TiMnRhCo (space group F-43m); DFT (PBEsol); mean atomic volume: 13 Å^3/atom
PtAg3 (space group Pm-3m, #221), Ga substitutional on Ag (Ga_Ag), 1 in 24; r2SCAN+SOC (remark: doubtful: it includes the strain energy of another functional's geometry); substitution energy: -1.1 eV
Nb2CrPt9 (space group P4/mmm, #123), neutral Pt vacancy (V_Pt) (site 3 of 4), 24-atom cell, from the pure elements; DFT (PBEsol); E_f: 2.2 eV
Rb2MgCrH6 (space group P-3m1, #164); LDA+SOC (remark: doubtful: the gap is so narrow that the bands may be crossed or inverted); computed band gap E_g: 0.0 eV
pyrite-type palladium diselenide; PBEsol+DMFT; maximum dynamically screened moment of a d shell in the paramagnetic state: 0.079 μ_B; maximum equal-time d-shell moment: 0.895 μ_B; quasiparticle mass enhancement 1/Z: 1.087
TiTaO4 (space group P2/c); r2SCAN meta-GGA; net magnetization: 0.2 μB per atom
YScPd(10-10) slab (space group P-62m, #189), 12.2 Å film; HSE06 hybrid DFT; work function φ: 2.8 eV
Ti4C2PSe (space group P-6m2, #187), Ge substitutional on C (Ge_C), 1 in 8; N12; DOS near E_F (about ±0.4 eV): 0.431 states/eV per atom
Ga3Al5P5As3 (space group Cm), Cd substituting for Ga (site 3 of 3), 1 in 6; BLYP (remark: doubtful: it includes the strain energy of another functional's geometry); substitution energy: 1.3 eV
Rh3Ge2 (space group P-3m1, #164), neutral Rh vacancy (V_Rh) (12-fold site), 30-atom cell, Ge-rich; MACE-MPA-0 (machine-learned potential); E_f: 0.5 eV
Ni8Sb(101) slab (space group I4/mmm, #139), 12.9 Å film; GAM (remark: doubtful: it includes the strain energy of another functional's geometry); specific surface energy: 2.1 J m⁻²
Ir4Ni(10-11) slab (space group R-3m, #166), 4.6 Å film; HSE06 hybrid DFT (remark: doubtful: it includes the strain energy of another functional's geometry); specific surface energy: 3.1 J m⁻²
Sc5Bi4Te (space group I4/m, #87); r2SCAN+SOC (remark: doubtful: it includes the strain energy of another functional's geometry); formation energy from the elements: -0.9 eV/atom
MoNi8(100) slab (space group I4/mmm, #139), 11.2 Å film; AM05 (remark: doubtful: it includes the strain energy of another functional's geometry); specific surface energy: 3.0 J m⁻²
Hf6FeNi(100) slab (space group I4/mmm, #139), 6.7 Å film; r2SCAN meta-GGA; average nearest-neighbor distance: 2.714 angstrom; vertical distance between the film's topmost and bottommost nuclei: 4.422 angstrom; minimum nearest-neighbour distance: 2.577 angstrom
MgSc2Ir (space group Fm-3m), Hf substituting for Sc, 1 in 16; HSE06 hybrid DFT; DOS near E_F (about ±0.4 eV): 0.538 states/eV per atom
BaCrP2O7 (space group P-1, #2), neutral native Ba interstitial (Ba_i), 44-atom cell; DFT (PBEsol) (remark: doubtful); computed width of the largest electronic gap close to E_F: 0.328 eV
Au3Zn (space group P-6m2, #187); r2SCAN meta-GGA (remark: doubtful); DOS near E_F (about ±0.4 eV): 0.364 states/eV per atom
PtS2Cl2 (space group C2/m, #12); rVV10; m_e*: 1.05 mₑ
MoVS3Te (space group P3m1, #156), Sb substitutional on Mo (Sb_Mo) (3-fold site), 1 in 6; r2SCAN+rVV10; DOS near E_F (about ±0.4 eV): 0.359 states/eV per atom; spin polarization near the Fermi level: -2.62 %; total spin magnetic moment of the cell: 5.739 μ_B; maximum atom-resolved spin moment: 1.197 μ_B
Sr2Si3 (space group Cmcm); LAK; computed band gap E_g: 0.0 eV
In7GaTe3Se5 (space group P3m1, #156), neutral In vacancy (V_In) (site 1 of 7), 48-atom cell, from the pure elements; MACE-MPA-0+D3(BJ) (machine-learned potential); E_f: 2.4 eV
ordered In0.5Al0.5Sb(100) slab (space group P-4m2, #115), 20.2 Å film; r2SCAN meta-GGA; specific surface energy: 0.5 J m⁻²
Ti4Fe3Ni (space group Pmmm), Zr substituting for Ti (next to 8 Fe), 1 in 16; HSE06 hybrid DFT; DOS near E_F (about ±0.4 eV): 0.501 states/eV per atom